At the optB88-vdW//r2SCAN+rVV10 level, the reaction O-H* + HfCl4 → O-HfCl3* + HCl on α-cristobalite SiO2(101) slab terminated by single silanols at a coverage of 4.9 nm⁻² (1.63 nm² periodic slab model) (remark: r2SCAN+rVV10 missed its lab check on barriers; a higher saddle may lie on the way) shows an E_a from the adsorbed state of 0.33 eV and an E_TS relative to the separated reactants of -0.80 eV. According to r2SCAN+rVV10, the reaction PH3(g) → PH2* + H* (dissociative adsorption) at the two atoms of one dimer (bare Si and bare Si) on clean Si(001)-(2×1) under +3.0% biaxial strain (2.51 nm² simulation cell) (remark: this method missed its lab check on barriers) has an activation barrier from the adsorbed state of 0.65 eV, an E_TS relative to separated reactants of -0.64 eV and a ΔE‡_rev of 1.81 eV. At the HSE06-D3(BJ)//r2SCAN+rVV10 level, the reaction PH3(g) → PH2* + H* (dissociative adsorption) at the two atoms of one dimer (bare Ge and bare Ge) on clean 2-layer Ge/Si(001)-2×1 (2.36 nm² simulation cell) (remark: r2SCAN+rVV10 missed its lab check on barriers) shows an activation barrier from the adsorbed state of 1.09 eV, an E_TS relative to separated reactants of -0.09 eV and a ΔE‡_rev of 1.51 eV. According to ωB97M-V//r2SCAN+rVV10, the reaction N-H* + SiMe2(NMe2)2 → N-SiMe(NMe2)2* + CH4 (first ligand exchange) on β-Si3N4(0001) with 6.0 NH2 and 6.0 NH per nm² (1.50 nm² cell) (remark: r2SCAN+rVV10 missed its lab check on barriers) has an activation barrier from the adsorbed state of 2.71 eV, an E_TS relative to separated reactants of 2.06 eV, a reverse activation energy from the adsorbed products of 3.46 eV and an overall energy barrier including desorption (largest rise from any state to a later one) of 2.71 eV.